DFT results

ZrNi4Ga in F-43m | PET-OMat-S (machine-learned potential) | longitudinal sound velocity v_l (polycrystalline) 5.379 km s⁻¹ | S-wave velocity of the polycrystalline material 2.696 km s⁻¹ | Debye temperature derived from elastic moduli 382.7 K
monoclinic K4SnPbSe2Te2 in Pm | DFT (PBEsol) | longitudinal sound velocity v_l (polycrystalline) 2.453 km s⁻¹ | S-wave velocity of the polycrystalline material 1.297 km s⁻¹ | Debye temperature derived from elastic moduli 127.1 K
AlN in P42/mnm | DFT (r2SCAN) | longitudinal sound velocity v_l (polycrystalline) 10.46 km s⁻¹ | S-wave velocity of the polycrystalline material 5.860 km s⁻¹ | Debye temperature derived from elastic moduli 878.4 K [measured: AlN (P63mc): longitudinal speed of sound = 10.7 km/s (ceramic, density 3.23 g/cm3), transverse speed of sound = 6.27 km/s (ceramic, density 3.23 g/cm3), Debye temperature = 950 K]
rhombohedral Cu3SbTe3S in R3m | DFT (PBEsol) | longitudinal sound velocity v_l (polycrystalline) 3.626 km s⁻¹ | S-wave velocity of the polycrystalline material 1.502 km s⁻¹ | Debye temperature derived from elastic moduli 173.1 K
Zr6Al2GaN3 in C2/m | DFT (PBEsol) | longitudinal sound velocity v_l (polycrystalline) 6.492 km s⁻¹ | S-wave velocity of the polycrystalline material 3.690 km s⁻¹ | Debye temperature derived from elastic moduli 485.0 K
cubic NiRh3Al8 in Pm-3m | PET-OMat-S (machine-learned potential) | longitudinal sound velocity v_l (polycrystalline) 5.622 km s⁻¹ | S-wave velocity of the polycrystalline material 2.264 km s⁻¹ | Debye temperature derived from elastic moduli 300.0 K
Ti6AuPd in Pm-3 | PET-OMAD-S (machine-learned potential) | longitudinal sound velocity v_l (polycrystalline) 5.325 km s⁻¹ | S-wave velocity of the polycrystalline material 2.886 km s⁻¹ | Debye temperature derived from elastic moduli 382.3 K
orthorhombic HfTaNi4Si4 in Cmmm | hybrid DFT (HSE06) | longitudinal sound velocity v_l (polycrystalline) 5.906 km s⁻¹ | S-wave velocity of the polycrystalline material 3.054 km s⁻¹ | Debye temperature derived from elastic moduli 433.3 K